## In2SbSnTe4 [P2/m, No. 10]
r²SCAN+rVV10 results
states at Fermi level with spin-orbit coupling: 0.37 per eV per atom

## Li2Se4SnTh [P2/m, No. 10]
r²SCAN+rVV10 results
electron mass (at 3° from [101]): 0.54 m_e
electron mass (along b): 0.62 m_e
electron mass (at 2° from [10−1]): 5.0 m_e

## ordered Ba0.5Sr0.5Pd2In [P-6m2, No. 187]
r2SCAN results
interband ε2 (3 eV): 6.4
interband ε2 (5 eV): 4.3

## F2LaNdS2 [P4mm, No. 99]
HSE06 results
remark: 4f levels left out
calculated least direct gap: 2.28 eV

## Ag2CoSc5 [Pbam, No. 55]
r2SCAN results
electrons per atom (filled shells, Sc 3d): 1.9
band centre from the Fermi level (filled shells, Sc 3d): -1.40 eV
electrons per atom (filled shells, Co 3d): 7.9
band centre from the Fermi level (filled shells, Co 3d): -1.95 eV
electrons per atom (filled shells, Ag 4d): 9.7
band centre from the Fermi level (filled shells, Ag 4d): -5.41 eV

## Bi2Br6Cl3Cs3 [P-3m1, No. 164]
r²SCAN+rVV10 results
bulk over shear modulus: 1.94
longitudinal sound speed: 2.52 km/s
transverse sound speed: 1.39 km/s
mean sound speed: 1.55 km/s
Debye temperature: 140 K
minimum lattice thermal conductivity: 0.27 W/(m K)

## Fe3Hf2Pt [P6_3/mmc, No. 194]
r2SCAN results
resistivity times mean free path along worst axis: 42.0 ×10⁻¹⁶ Ω m²

## Ir3Mn [I4/mmm, No. 139]
r2SCAN results
net moment: 0.0 μB/atom

## NaO4STl [P31c, No. 159]
HSE06 results
calculated band gap: 5.6 eV

## CaAg2Zn [Pnma]
r2SCAN results
reflectance (450 nm): 66 %
reflectance (550 nm): 73 %
reflectance (633 nm): 75 %
reflectance (650 nm): 75 %

## CeF7Zr [P2_1, No. 4]
r²SCAN+U shifted to the HSE06 gap results
refractive index at 589 nm (at 7° from a): 1.46
refractive index at 589 nm (along b): 1.46
refractive index at 589 nm (nearly perpendicular to the ab plane): 1.47

## rhodium triarsenide [Im-3, No. 204]
r2SCAN results
interband ε2 (0.5 eV): 4.5
interband ε2 (0.75 eV): 3.6
interband ε2 (1 eV): 3.2
interband ε2 (1.25 eV): 3.3
interband ε2 (1.5 eV): 5.2
interband ε2 (2 eV): 13

## BaMo2F8 [Immm]
r²SCAN+U results
hole mass (along c): 22 m_e

## CuFe3Pt4 [P4/mmm, No. 123]
r2SCAN results
states at Fermi level with spin-orbit coupling: 0.59 per eV per atom
cohesive energy with spin-orbit coupling: 5.08 eV/atom

## Ag4Sn4Sr3 [Immm, No. 71]
r2SCAN results
states at Fermi level with spin-orbit coupling: 0.49 per eV per atom

## tetragonal ruthenium sesquisilicide [P-4c2, No. 116]
r2SCAN results
mean Bader basin volume (Ru): 16.9 Å³
mean Bader basin volume (Si): 11.6 Å³

## Ir5NiZn6 [Cmmm, No. 65]
r2SCAN results
volume: 13 Å³/atom

## AsPtSb [P2_13, No. 198]
r2SCAN results
calculated least direct gap: 0.63 eV
calculated band gap with spin-orbit coupling: 0.14 eV

## Pt5RhTa6 [Immm, No. 71]
r2SCAN results
states at Fermi level with spin-orbit coupling: 0.50 per eV per atom
cohesive energy with spin-orbit coupling: 7.01 eV/atom

## Fe2Pt2Rh3 [Cmmm, No. 65]
r2SCAN results
energy of formation: -0.1 eV/atom

## MgNi2Pr2 [P4/mbm, No. 127]
r2SCAN results
field gradient Vzz (Mg): 0.65 ×10²¹ V/m²
field gradient's asymmetry (Mg): 0.00
quadrupole coupling size (Mg): 3.12 MHz
highest NQR line (Mg): 0.937 MHz
field gradient Vzz (Ni): 3.57 ×10²¹ V/m²
field gradient's asymmetry (Ni): 0.12

## K2O3Zn2 [P2_1/c, No. 14]
r2SCAN results
electrons per atom (filled shells, K 3p): 5.9
band centre from the valence band top (filled shells, K 3p): -12.70 eV
electrons per atom (filled shells, Zn 3d): 9.9
band centre from the valence band top (filled shells, Zn 3d): -4.90 eV
electrons per atom (filled shells, O 2p): 5.4
band centre from the valence band top (filled shells, O 2p): -1.94 eV

## bismuth metaphosphate [C222_1, No. 20]
r2SCAN results
mean Bader basin volume (Bi): 16.8 Å³
mean Bader basin volume (P): 2.9 Å³
mean Bader basin volume (O): 16.1 Å³

## C18H20Au2N8 [P-1, No. 2]
r²SCAN+rVV10 shifted to the HSE06 gap results
refractive index at long wavelengths: 1.83
electronic permittivity: 3.34
refractive index at 589 nm: 1.88
birefringence at long wavelengths: 0.319
birefringence at 589 nm: 0.347
Abbe number: 23

## Al2Ir3Ti2 [R-3m, No. 166]
r2SCAN results
field gradient Vzz (Ti): -3.94 ×10²¹ V/m²
field gradient's asymmetry (Ti): 0.00
quadrupole coupling size (Ti): 23.5 MHz
highest NQR line (Ti): 5.04 MHz
field gradient Vzz (Al): 2.16 ×10²¹ V/m²
field gradient's asymmetry (Al): 0.00

## PtRh5Sc6 [Cmmm, No. 65]
r2SCAN results
electrons per atom (filled shells, Sc 3d): 1.8
band centre from the Fermi level (filled shells, Sc 3d): -2.85 eV
electrons per atom (filled shells, Rh 4d): 8.4
band centre from the Fermi level (filled shells, Rh 4d): -2.97 eV
electrons per atom (filled shells, Pt 5d): 9.0
band centre from the Fermi level (filled shells, Pt 5d): -4.22 eV

## CoH3Lu [Cmcm, No. 63]
r2SCAN results
largest spin moment within a sphere: 0.98 μB

## cesium tetraiodoferrate(III) [P2_1/c, No. 14]
r²SCAN+U+rVV10 results
elastic constant (C44): 5.6 GPa
elastic constant (C55): 4.9 GPa
elastic constant (C66): 3.7 GPa
elastic constant (C15): 2.0 GPa
elastic constant (C25): 0.2 GPa
elastic constant (C35): -1.7 GPa

## HfNNbZr2 [P4/mmm, No. 123]
r2SCAN results
states at the Fermi level per eV per atom of its element (Hf 5d): 0.44
states at the Fermi level per eV per atom of its element (Zr 4d): 0.48
states at the Fermi level per eV per atom of its element (Nb 4d): 0.91
states at the Fermi level per eV per atom of its element (N 2p): 0.029

## Ca5PdPt4 [P4/mmm, No. 123]
r2SCAN results
interband ε2 (3 eV): 4.8
interband ε2 (5 eV): 3.8

## CrO6SbSr2 [Fm-3m, No. 225]
r²SCAN+U results
calculated band gap: 1.8 eV

## Ir2Mg2PdSc5 [P4/mbm, No. 127]
r2SCAN results
electrons per atom (filled shells, Sc 3d): 1.9
band centre from the Fermi level (filled shells, Sc 3d): -1.99 eV
electrons per atom (filled shells, Ir 5d): 8.2
band centre from the Fermi level (filled shells, Ir 5d): -2.87 eV
electrons per atom (filled shells, Pd 4d): 9.3
band centre from the Fermi level (filled shells, Pd 4d): -3.53 eV